DFT results

1. CaY<sub>3</sub>C<sub>6</sub> [R3c]: r²SCAN magnetic moment per atom 0.00 μB/atom